First-principles data

With r²SCAN+rVV10, we obtain for gallium and phosphorus co-doped Hf₀.₅Zr₀.₅O₂, monoclinic P21/c polymorph, 9.38% and 9.38% of cation sites respectively (unstressed, disorder represented by a single Hf₁₃Zr₁₃Ga₃P₃O₆₄ quasirandom cell) a lattice angle β of 101.0 deg and a V per cation of 34.61 Å³.